Formula	Symmetry	Case	Method	Remark	CBM effective mass [m₀]	observed
trigonal Ca2AsF	P-3m1	-	DFT (PBE)	doubtful: the gap is so narrow that the bands may be inverted	0.12	-
Pb3Cl5Br	Cmc21	at 4.5 GPa	BLYP	doubtful	0.69	-
thortveitite-type V2Cd2O7	-	-3.6% biaxial (001) strain at constant perpendicular cell length	DFT (PBEsol)	doubtful	1.54	-
MoS2	-	isolated sheet	non-SCC DFTB+LJ (tight binding)	-	0.59	-
thortveitite-type Cd2As2O7	C2/m	+1.5% biaxial (001) strain at constant perpendicular cell length	DFT (PBE)	doubtful: the differences between the cells may be largely numerical noise or rounding	0.26	-
cubic CaTiO3	Pm-3m	-	WC	-	0.52	-
monoclinic GaAlSc4N6	C2/m	(001) biaxial strain, ε = +2.4%	LDA (VWN)	-	0.36	-
cubic KNaSbNbO6	F-43m	+3% biaxial (110) strain at constant perpendicular cell length	DFT (PBEsol)	doubtful	0.33	-
Y2InGaO6	P-6m2	-	DFT (r2SCAN)	-	0.40	-
HfSiC2	R3m	-	optB88-vdW	doubtful	0.63	-
orthorhombic ordered In0.5Al0.5BP2	Amm2	+1% [001] uniaxial strain	DFT (PBE)	doubtful	0.51	-
Y2ScInN4	R3m	-	DFT (r2SCAN)	-	0.40	-
CdZn5S6	P3m1	at 1.5 GPa	DFT (PBEsol)	-	0.17	-
CdHfSi2O7	C2	-0.8% biaxial strain in the (100) plane	DFT (PBEsol)	-	0.47	-
monoclinic GeSi2O6	C2	-0.8% [001] uniaxial strain	DFT (PBE)	-	0.54	-
orthorhombic Al2LuLaO6	Pmma	(010) biaxial strain, ε = -1.2%	PBE+D3(BJ)	-	0.67	-
monoclinic AlSc2N3	C2/m	-4.5% [100] uniaxial strain	GLLB-SC	-	0.35	-
beta-quartz SiO2	-	(0001) biaxial strain, ε = -1.6%	DFT (PBEsol)	-	0.53	SiO2 (amorphous): electron mass = 0.5 m_e (film, tunnelling effective mass, thermally grown thin oxide, Fowler-Nordheim tunnelling)
LuBiAl2O6	R3	+2.4% biaxial strain in the (0001) plane, other dimensions held	DFT (PBEsol)	-	0.45	-
trigonal ordered Ga0.625Al0.375Se0.75S0.25	P3m1	(0001) biaxial strain, ε = -1%	DFT-LDA	-	0.57	-
ScGe2SbS5	P3m1	-	DFT (r2SCAN)	doubtful	0.85	-
monoclinic Pt2SnHfS8	C2/m	-	DFT (PBEsol)	-	0.36	-
GaB5N6	P-62m	-2.4% biaxial strain in the (11-20) plane, other dimensions held	SCAN	-	0.69	-
tetragonal SnRbBr2I	P4/mmm	-	MS2	-	0.08	-